Computed values

| Crystal | Symmetry | Method | Remark | Mixing energy relative to BaAuAs and BaPtAs in the P-6m2 structure [meV atom⁻¹] |
|---|---|---|---|---|
| As3 Au2 Ba3 Pt1 | R32, rhombohedral | LDA | doubtful: it includes the strain energy of another functional's geometry | -11.93 |